crystal, system, functional, remark, result
"O adsorbed on clean Al(100), coverage 9.4 nm⁻²", "removal of one surface atom as AlO(g), 1.27 nm² slab cell", RPBE//r²SCAN+rVV10, "not checked against measurements; a rebuilt layer, which a real surface needn't reach; an upper bound", "lowest removal energy found among the sites, with any ligands supplied by the surface 5.57 eV"
2H-aluminium nitride, "Zn_Al, total magnetic moment 1 μB for q = 0 and 0 μB for q = -1", DD-r²SCAN, "from an extrapolated curve; such barriers missed their lab check, and real ones can be far lower", "classical hole-capture energy barrier from the crossing of the configuration-coordinate curves, initial charge -1 0.26 eV"
surface-bound AlCl on the (111) facet of nickel, slab cell with a surface area of 0.85 nm², rev-vdW-DF2, -, "work function at a coverage of 5.9 per nm² 5.21 eV; adsorbate Bader charge, averaged over the adlayer, at 5.9 adsorbates/nm² 1.01 e; work function at a coverage of 7.1 per nm² 4.64 eV; adsorbate Bader charge, averaged over the adlayer, at 7.1 adsorbates/nm² 0.96 e; work function at a coverage of 8.3 per nm² 5.11 eV; adsorbate Bader charge, averaged over the adlayer, at 8.3 adsorbates/nm² 1.02 e"
reaction Mo(PhEt)* + O* → Mo* + cyclo[C(CH2CH3)(O)CHCHCHCHCH]* on Mo(110), PhEt: ethylbenzene, rev-vdW-DF2, this method puts whole depositions too far uphill, reaction energy with each species adsorbed separately 1.83 eV
P substituting for Cu at the (211) twin boundary in θ-CuAl2, 1.36 solute atoms per nm², DFT-r2SCAN, not checked against measurements; may include another fault beside the boundary, "segregation energy at the most favourable site relative to the corresponding bulk CuAl₂ site, negative if bound -0.21 eV"
a parallel bilayer of HfSe2 on ZrSe2 in AbC BcA stacking, "sites lettered from the bottom, anions in capitals, strained to a common lattice", DFT (LDA), "not checked against measurements; rough, as the gap is nearly or fully closed", total energy referenced to the AbC AbC stacking order 51.70 meV per unit cell; interlayer spacing d (between the facing atomic planes) 3.067 angstrom; potential step (top vacuum minus bottom vacuum) 28.8 mV; interlayer shear mode frequency in the rigid-layer approximation 6.8 1/cm; rigid-layer compressional mode frequency 29.4 1/cm
"GaN in the flat-layer P6_3/mmc-type hexagonal structure (planarity imposed), 16.7% of cation sites occupied by Gd", "epitaxially strained to the (0001) plane of the wurtzite phase at -1% biaxial strain, single Ga₄₀Gd₈N₄₈ SQS", r²SCAN+rVV10, -, "volume per cation site 24.81 Å^3; c/a ratio 1.658; σ∥ (mean in-plane stress, tensile positive) -15.7 GPa"
rock-salt magnesium monoxide, "V_Mg-B_Mg, ground-state structure at each charge state q", DFT-HSE06, the supercell may bias an open shell's anisotropy; a charge isn't stable at this strain; not checked against measurements, "(+1/0) transition level above the valence band maximum under +2% biaxial (001) in-plane strain, for the lowest-energy orientation 0.671 eV"
bixbyite diindium trioxide, "S_O, charge +3, spin 1/2, about C1 symmetry, nucleus: In with 6 O at 2.11 to 2.22 Å, 4.84 Å from the atom with the most spin", PBEsol on HSE06 geometries, this charge is never the stable one; the isotropic part lacks core polarization, ¹¹⁵In isotropic hyperfine constant -52.6 MHz; ¹¹⁵In dipolar hyperfine coupling T (A∥ = A_iso + 2T) 3.17 MHz
reaction CF₃SO₃H(g) + e⁻ → CF₂SO₂OH(g) + F⁻(g), parent molecule: trifluoromethanesulfonic acid, ωB97M-V//ωB97X-D3(BJ), not checked against measurements, thermodynamic energy threshold E_thr at 0 K 1.92 eV
reaction Ru(CH2)Cp(CO)2* → RuCp(CO)2* + CH2* on Ru(0001), -, optB88-vdW//rev-vdW-DF2, the same calculation in rev-vdW-DF2 missed its lab check, barrier height from the adsorbed reactant to the transition state 0.04 eV
sinoite (disilicon dinitride oxide), "N_O-B_Si, charge +2, atom: N with 1 N at 1.29 Å and 1 B at 1.48 Å, part of the defect", DFT-r2SCAN, the ground state's spin is unsure; the vacancy's electrons may be shared out unevenly, ground-state Bader charge of N -0.67 e